{"formula": "CdPt4U", "sg": "F-43m, cubic", "xc": "PET-OMat-S (machine-learned potential)", "remark": "not the ground state", "volume [Å³/atom]": 18.3}